| crystal | space group | system | functional | result |
|---|---|---|---|---|
| Ba2TaIrO6 | P4/mmm | +1.5% biaxial strain in the (001) plane | CHGNet 0.3.0 (machine-learned potential) | energy relative to the unstrained cell 4.916 meV/atom; mean in-plane stress, positive in tension 3.774 GPa |
| PbGeTi2O6 | I4mm | - | PBE | lattice constant a 5.356 Å; lattice constant c 9.751 Å; density 5.598 g/cm³; mean distance to the nearest neighbour 1.952 Å; shortest distance from Ti to its first shell of neighbours 1.715 Å; longest distance from Ti to its first shell of neighbours 1.715 Å |
| Ga2PAs | Ima2 | - | PBEsol | density 4.772 g/cm³; mean distance to the nearest neighbour 2.382 Å; lattice constant a 7.845 Å; lattice constant b 7.847 Å; lattice constant c 11.09 Å |
| Mg4Zn3O7 | R-3m | ε_[0001] = +0.75%, uniaxial | PBEsol | mean transverse strain -0.166 % |
| ZnTe | - | biaxial ε∥ = -1%, (111) plane | PET-OMat-S+D3(BJ) (machine-learned potential) | energy relative to the unstrained cell 1.634 meV/atom; mean in-plane stress, positive in tension -0.947 GPa |
| SnZnO2 | P4/nmm | - | rev-vdW-DF2 | volume 15 Å³/atom |
| AuAg3 | Cmmm | - | r2SCAN | density of states within about 0.2 eV of the Fermi level 0.257 states/eV per atom |
| SrTiO3 | P4mm | - | PBE | lowest optical phonon at the zone centre (negative if imaginary) -73.34 cm⁻¹ |